Calculations on the band of the antisymmetric N-C stretch of CH3 bonded to N (the higher in wavenumber of 2 such; 2 modes per cell) at the reacting site after the step O-H* + HfCp(NMe2)3 → O-Hf(NMe2)3* + CpH on low-cristobalite SiO2(101) (single-silanol coverage: 4.9 nm⁻²) (1.6 nm² surface cell) with PBEsol (remark: the product may have lower forms) yield a d_avg of the bonds involved in the stretching mode of 1.446 Å.
With r²SCAN, we obtain for a zinc-on-gallium antisite adjacent to silicon at the gallium position in monoclinic InGaZnO4 (P2/m, no. 10) (ordered cation arrangement, net magnetization 1 μB (q = +1), 0 μB (q = 0)) (remark: one charge would lose its carrier to a band) an offset ΔQ of the potential energy curve minima for charge states +1 and 0 of 0.88 amu^½ Å and a largest atomic displacement between the +1 and 0 charge states of 0.06 Å.
With PW6B95-D3(BJ)//ωB97X-D3(BJ), we obtain for the product complex of the gas-phase reaction Hf(CH3O)(MeCp)2(CH3) + Si(NH2)4 → Hf(CH3O)(MeCp)(CH3)(NH2) + Si(NH2)3(cyclo[C(CH3)CHCHCHCH]) (singlet; second reactant: a molecular model of an amino group; surface modeled: silicon nitride) (remark: not checked against measurements) a ΔH_298 with respect to the isolated reactants of 55.5 kJ mol⁻¹.
With r²SCAN, we obtain for a Ga atom (with a share of the trapped electrons; neighbours O at 1.89, 1.98 and 2.00 Å; nearest metal Zn at 2.54 Å; 2.34 Å from the defect) at interstitial H (charge -1; as a hydroxyl; nearest metals Zn at 2.3 Å, Ga at 2.3 Å, Ga at 2.4 Å, Ga at 2.7 Å and Ga at 3.0 Å) in amorphous Ga-Zn oxide (Ga:Zn = 5:1) (remark: not checked against measurements; a learned potential made the glass; metals trap two of the electrons; includes a lasting rearrangement of the glass; without the cell's charged background, about 0.2 eV higher per unit of positive charge; with the core hole its sign may differ) a Ga 1s binding energy shift in the initial-state approximation, relative to the Ga mean in the pristine film of -0.17 eV and a Ga 1s binding energy shift in the initial-state approximation, relative to the same atom without the defect of -0.36 eV.
With r2SCAN-D4//rev-vdW-DF2, we obtain for gaseous HfC10H27N3Si in the saturated vapor over solid Hf2(C6H15NSi)2(NMe2)4 (C6H15NSi has SMILES CC[Si]([N-2])(CC)CC) (molecular crystal, space group P21/c, Z = 2 in the primitive cell, hypothetical structure based on the Ti analogue) (remark: the same calculation in rev-vdW-DF2 missed its lab check on differences between like compounds; melting and decomposition are ignored; this method overstates metal-organics' vapor pressures, on average over tenfold) a mole fraction at the temperature giving a vapor pressure of 1 Torr of 2.2e-31.
Calculations on the aqueous-phase Si–O bond-breaking reaction between H3PO4 and Si(OH)3-OH (with 2 extra explicit water molecules and 1 M etchant, via an associative route) with r2SCAN-D4/SMD//B3LYP-D4 (remark: this method missed its lab check; the change with temperature is unreliable) yield a lg(k/s⁻¹) per bond from Eyring theory at 80 °C and c(etchant) = 1 mol/L of 4.6 and a lg(k/s⁻¹) per bond from Eyring theory at 160 °C and c(etchant) = 1 mol/L of 4.2.
With HSE06-D3(BJ)//r2SCAN+rVV10, we obtain for the reaction Ni(TMEDA)* + 2 Cl* → NiCl2(TMEDA)(g) (TMEDA = tetramethylethylenediamine) at the added Ni atom (originally bonded to 4 Cl) on (10-14) NiCl2 with one additional NiCl2 unit (1.44 nm² supercell) (remark: not checked against measurements) a desorption energy (E_des) of the etch product of 1.82 eV.
Calculations on an H atom (neighbours In at 1.72 Å (which has 4 O); nearest O at 2.44 and 2.89 Å) at an O vacancy holding two H (charge 0; as two H on metals; the missing O was bonded to 2 In and 1 Ga; nearest metals Ga at 1.9 Å, In at 2.0 Å, In at 2.1 Å, In at 3.4 Å and In at 3.8 Å) in indium gallium oxide (amorphous, 2 In per 1 Ga) with HSE06 on r2SCAN geometries (remark: such values missed their lab check, which had only other elements; a learned potential made the glass; the structure isn't a minimum in HSE06; includes a lasting rearrangement of the glass) yield a ²H quadrupole coupling constant C_Q of 0.057 MHz and an electric-field-gradient (EFG) asymmetry η of 0.12.
With r²SCAN, we obtain for Se on O's site in monoclinic ZrO2 (P21/c) (on the O site with 4 Zr neighbours at a mean 2.21 Å, net spin 0 μB at charge +6 and 1 μB at charge +5, in a metastable form at charge +6) (remark: it has rearranged away from the named sites; one charge is never the lowest (negative U); an unsure charge correction; one vibration describes it poorly; such values missed their lab check) an effective harmonic phonon energy of the q = +6 potential energy curve in the +6/+5 configuration coordinate diagram of 22 meV, a mean number of phonons emitted (Huang–Rhys factor) on relaxing in charge state +5 from the charge +6 geometry of 140 and an effective harmonic phonon energy of the q = +5 potential energy curve in the +6/+5 configuration coordinate diagram of 19 meV.
Calculations on the silver interstitial in ferroelectric LiTaO3 (R3c, no. 161) with r2SCAN with HSE06 band edges (remark: a lower state may be missing; the carriers may be the host's own; a charge may not be stable; a further charge may be stable; the guest may have taken a host atom's site) yield a highest thermodynamically stable charge state of 5 e.
With HSE06 on r2SCAN+rVV10 geometries, we obtain for a bilayer of PtSSe (S-Pt-Se from the bottom) on PtSSe (Se-Pt-S from the bottom) in AcB CaB stacking (stacking notation starts at the bottom, capitals mark anions) (remark: not checked against measurements) a difference in mean electrostatic potential at the atomic sites (upper layer minus lower) of -89.0 mV.
With PBEsol on HSE06 geometries, we obtain for the vanadium interstitial adjacent to substitutional gold in diamond cubic Si (Fd-3m, no. 227) (charge -1, spin 3/2, about C3v symmetry, nucleus: Si with 4 Si at 2.35 to 2.36 Å, 6.09 Å from the atom with the most spin, mean of 6 alike) (remark: sensitive to the k-mesh; the isotropic part lacks core polarization) an isotropic hyperfine interaction with the ²⁹Si nucleus of 2.00 MHz and a b(²⁹Si) (A∥ = a + 2b) of 0.29 MHz.
Calculations on an O atom (neighbours In at 2.05 Å (which has 5 O), Zn at 2.16 Å (5 O), In at 2.28 Å (6 O), In at 2.29 Å (6 O)) in amorphous mixed oxide of indium, gallium and zinc in the atomic proportions 2:1:3 (sample 6, generated by quenching, no defect introduced) with HSE06 ΔSCF on r2SCAN geometries (remark: not checked against measurements; a learned potential made the glass) yield an O 1s core-level binding energy shift relative to the O average in the defect-free film of -0.57 eV.
Calculations on Mo on Ti's site in rutile TiO2 (P42/mnm) (charge +1, spin 1/2, about Cs symmetry, nucleus: O with 1 Mo at 1.96 Å and 2 Ti at 1.97 to 2.01 Å, 1.96 Å from the atom with the most spin, mean of 2 alike) with HSE06 (remark: its structure isn't quite that of the measured centre) yield an oxygen-17 hyperfine interaction tensor eigenvalue closest to zero of 7.54 MHz, a ¹⁷O principal hyperfine coupling constant (middle by magnitude) of 10.5 MHz, a largest-magnitude principal value of the ¹⁷O hyperfine tensor of -12.8 MHz and a core-polarization contribution to the ¹⁷O isotropic hyperfine coupling constant of 3.13 MHz.
With r2SCAN+rVV10, we obtain for Sr adatom on free-standing 1H-WS2 monolayer with a WS_6 vacancy, one W removed with all six nearest S (landing site, 74 atoms in the sheet supercell) a highest occupied eigenvalue aligned to the electrostatic vacuum potential on the atom's side of -5.17 eV and an ε_LUMO relative to E_vac on the atom's side of -4.80 eV.
Calculations on a surface Ni atom (bonded to 4 Si, and to Cl of the adsorbate; 0.2 Å above the adsorbate-free surface's top heavy atom) beside intact adsorbed SiMe2Cl2 on clean NiSi(010) (Pnma setting, b the shortest axis) (θ = 0.89 nm⁻²) with RPBE ΔSCF on r2SCAN+rVV10 geometries (remark: its lab check passed, but had no case like this; the thin slab distorts; the surface is metastable, as it has a lower form; at best metastable, as a reacted form is lower) yield a binding energy offset of the nickel 2p3/2 photoemission peak from the substrate's own peak of -0.85 eV.
With r2SCAN on HSE06 geometries, we obtain for B on Si's site next to N on O's site in Si2N2O (Cmc21) (charge -1, spin 1/2, about C1 symmetry, nucleus: N with 1 B at 1.60 Å and 2 Si at 1.71 Å, 2.52 Å from the atom with the most spin) a quadrupolar coupling constant CQ for nitrogen-14 of -2.18 MHz and a local spin population from Voronoi analysis of 0.043 electrons.
With binary-encounter-Bethe (BEB) theory on G0W0 levels//ωB97X-D3(BJ), we obtain for gaseous GaF3(SMe2) (name: (dimethyl sulfide)trifluorogallium) (remark: not checked against measurements) a Maxwellian EII rate coefficient at kT_e = 2 eV of 1.1e-16 m³/s, a Maxwellian EII rate coefficient at kT_e = 3 eV of 1.3e-15 m³/s, a Maxwellian EII rate coefficient at kT_e = 5 eV of 1.2e-14 m³/s and a Maxwellian EII rate coefficient at kT_e = 10 eV of 8e-14 m³/s.
With LAK on r2SCAN geometries, we obtain for an O atom (bonded to 1 Ga and 2 Zn; 3.53 Å from the defect) at an O vacancy (charge 0; the missing O was bonded to 2 Ga and 2 Zn; nearest metals Ga at 1.2 Å, Ga at 1.6 Å, Zn at 2.4 Å, Zn at 2.4 Å and Zn at 3.4 Å) in gallium zinc oxide (amorphous, 1 Ga per 1 Zn) (remark: such values missed their lab check; a learned potential made the glass) a ¹⁷O NMR quadrupolar coupling parameter C_Q of 4.67 MHz.
With binary-encounter-Bethe (BEB) theory on G0W0 levels//ωB97X-D3(BJ), we obtain for gaseous AsH(SiH3) (name: hydrido(silyl)arsenic) (remark: not checked against measurements) an electron-impact total ionization cross section (TICS) at 70 eV of 9.41 Å², an electron-impact total ionization cross section (TICS) at 100 eV of 8.58 Å², an electron-impact total ionization cross section (TICS) at 200 eV of 6.19 Å², an electron-impact total ionization cross section (TICS) at 500 eV of 3.37 Å² and an electron-impact total ionization cross section (TICS) at 1000 eV of 1.98 Å².
With LAK on r2SCAN geometries, we obtain for an O atom (bonded to 1 In and 2 Ga; 3.41 Å from the defect) at interstitial H (charge -1; as H on metal; nearest metals Ga at 1.5 Å, Ga at 2.6 Å, Ga at 2.9 Å, In at 2.9 Å and Ga at 3.0 Å) in indium gallium oxide (amorphous, 1 In per 1 Ga) (remark: such values missed their lab check; a learned potential made the glass; usually not the lowest form at this charge; includes a lasting rearrangement of the glass) a ¹⁷O NMR quadrupolar coupling parameter C_Q of 4.30 MHz.
Calculations on a Zn atom (bonded to 3 O; to 4 O without the defect; 2.70 Å from the defect) at an O vacancy holding one H (charge -1; as H on metal; the missing O was bonded to 1 In, 1 Ga and 2 Zn; nearest metals Ga at 1.8 Å, Zn at 2.1 Å, In at 2.4 Å, Zn at 2.7 Å and Ga at 3.2 Å) in amorphous mixed oxide of indium, gallium and zinc in the atomic proportions 3:2:1 with LAK on r2SCAN geometries (remark: such values missed their lab check; a learned potential made the glass; it may ionize in a larger cell; metals trap two of the electrons, and in HSE06 such forms are almost never as stable as charge +1) yield a ⁶⁷Zn NQCC (C_Q) of 55.1 MHz.
With ωB97M-V/C-PCM//B3LYP-D4, we obtain for the breaking of the Si-O bond in a cluster model of SiO2, Si(OH)3-OSi(OH)3, on reaction with H3PO4 in the aqueous phase (with 6 extra explicit water molecules and 1 M etchant, via an associative route) (remark: this method missed its lab check) a Δ‡G at 25 °C (greatest increase from the reactants or any preceding local minimum) of 72.7 kJ mol⁻¹ and a lg(k/s⁻¹) per bond from Eyring theory at 25 °C and c(etchant) = 1 mol/L of 0.1.
With r2SCAN on HSE06 geometries, we obtain for vanadium at the silicon position adjacent to aluminum at the silicon position in 4H-SiC (4H polytype, charge -1, spin 1/2, on the hexagonal site of Si and the quasi-cubic site of Si, about Cs symmetry, nucleus: Si with 4 C at 1.85 to 1.90 Å, 3.11 Å from the atom with the most spin, mean of 2 alike) (remark: the isotropic part lacks core polarization) an isotropic hyperfine interaction with the ²⁹Si nucleus of -28.5 MHz and a b(²⁹Si) (A∥ = a + 2b) of -1.80 MHz.
With a mean-field microkinetic model on RPBE//rev-vdW-DF2 (worse than guessing on published processes), we obtain for thermal ALD of W on W(110) from WBr5, then HCHO (doses: 10 Pa for 2 s then 100 Pa for 10 s, with 5 s purges) (remark: this model missed its lab check; saturation is unsure, as dense layers rebuild the surface; no growth of W, with solid C favoured; that may be false, as this functional puts deposition too far uphill; not yet steady) a net areal density of W atoms added per cycle at 400 °C of -0.050 atoms/nm².
Calculations on gaseous AsH(NMe2) (name: (dimethylamido)hydridoarsenic) with G0W0@ωB97X-D3(BJ)//ωB97X-D3(BJ) (remark: not checked against measurements) yield an IE of occupied level 1, numbered from the top with degenerate levels merged of 7.1 eV, an IE of occupied level 2, numbered from the top with degenerate levels merged of 9.0 eV, an IE of occupied level 3, numbered from the top with degenerate levels merged of 10.1 eV, an IE of occupied level 4, numbered from the top with degenerate levels merged of 10.3 eV, an IE of occupied level 5, numbered from the top with degenerate levels merged of 10.7 eV and an IE of occupied level 6, numbered from the top with degenerate levels merged of 12.6 eV.
Calculations on the breaking of the Sc-N bond in a cluster model of ScN, ScF2(H2O)-NHSc(OH)2(H2O), on reaction with H3PO4 in the aqueous phase (alternative path (not the lowest found) with the incoming ligand adding to the metal first, 3 extra explicit waters, 1 M etchant) with PBE0-D3(BJ)/SMD//B3LYP-D4 (remark: this method missed its lab check; the metal has fewer neighbors than in many solids, so may react far more easily than its film; the metal may hold too few waters; ωB97M-V's barriers on metals are below measured ones; forms with a further bridge, which can be much lower, were left out) yield a Δ‡G at 25 °C (greatest increase from the reactants or any preceding local minimum) of 56.4 kJ mol⁻¹.
Calculations on the ligand transfer F* + SiCl2(CH3)2 → Cl* + SiFCl(CH3)2, which hands Cl to a top Al atom (originally bonded to 5 F) on α-AlF3(11-20) (1.39 nm² cell) with r2SCAN+rVV10 (remark: not checked against measurements) yield an E_ads before reaction (negative = bound) of -1.18 eV, an energy of the separated products relative to the separated reactants of -0.20 eV, an energy of the adsorbed products relative to the separated reactants, before desorption of -1.13 eV and an E_des(product) of 0.93 eV.
With HSE06-D3(BJ)//r2SCAN+rVV10 with a ωB97M-V cluster correction, we obtain for the etch step Cl2(g) → Cl (held as an anion, near the surface but with no covalent bond to it) + Cl (on the site's neighbour Ge and the site's own Si), with the surface's Ge-Si (the named bond) parted (the first reaction of Cl2 near the Si-Ge dimer bond of (*Ge)2(*GeCl)SiCl) on Cl-terminated Si0.5Ge0.5(100)-(2×1) with one Cl per dimer atom (near the site: one Ge that starts bonded to Cl at 2.16, Si at 2.40, Si at 2.41 and Si at 2.46 Å, 1.22 nm² cell) (remark: r2SCAN+rVV10 missed its lab check on barriers; another bond may react more easily; one random arrangement of the alloy) an E_act (adsorbed reactants → TS) of 0.93 eV, a transition-state energy minus the sum of the isolated reactant energies of 0.76 eV, a reverse activation barrier of 0.50 eV and an overall reaction barrier, taken as the greatest climb from any state to one after it of 0.93 eV.
Calculations on N on O's site next to a vacancy of Zn in wurtzite ZnO (P63mc) (net spin 2 μB at charge +1 and 1 μB at charge 0, in a metastable form at charge +1) with HISS (remark: one charge is never the lowest (negative U); from an extrapolated curve; such values missed their lab check) yield a ΔE_rel at q = 0, initial geometry q = +1 of 1.69 eV and a mean number of phonons emitted (Huang–Rhys factor) on relaxing in charge state 0 from the charge +1 geometry of 44.
With r²SCAN, we obtain for one H atom captured by the Nb monovacancy in hexagonal NbB2 (P6/mmm, no. 191) (H coordination: 1 B, incl. E_f(V_Nb) vs. elemental Nb, H source: H2 gas) (remark: not checked against measurements; the real crystal is probably full of vacancies, unlike this ideal one) a heat of solution without zero-point correction of 2.62 eV and a zero-point-corrected energy of solution ΔE_sol of 2.69 eV.
Calculations on 6-layer MoS2 in the AbA–BcB–CaC–AbA–CaC–AbA stacking order (bottom to top) (stacking notation starts at the bottom, capitals mark anions) with rev-vdW-DF2 with spin-orbit coupling (remark: not checked against measurements) yield a fraction of the CBM state localized on layer 5 from the bottom of 4 % and a fraction of the CBM state localized on layer 6 from the bottom of 1 %.